DFT results

PBEsol gives Ba₄SrCdN₂Bi₂ [No. 65] a volume per atom of 29.7 Å³ per atom.

PET-OMAD-S (machine-learned potential) predicts that Ba₂NiPtSe₆ [No. 164] has a volume per atom of 24.3 Å³ per atom.

Stillinger-Weber (force field) gives Zn₄S₂SeTe [No. 156] a volume per atom of 23.0 Å³ per atom.

rev-vdW-DF2 gives NbPt₃S₈ [No. 12] a volume per atom of 19.1 Å³ per atom.

PBEsol gives CsPbCoH6 [Cm] a volume per atom of 13.7 Å³ per atom.

PBEsol predicts that TiBi [No. 194] (started as P63/mmc) has a volume per atom of 22.8 Å³ per atom.

r2SCAN+D3(BJ)-ATM gives Ca₂Sc₃Se₆ [No. 12] a volume per atom of 24.0 Å³ per atom.

r2SCAN+rVV10 predicts that GeH₄ (monogermane) [No. 15] (remark: doubtful: two programs disagree under rev-vdW-DF2) has a volume per atom of 11.9 Å³ per atom.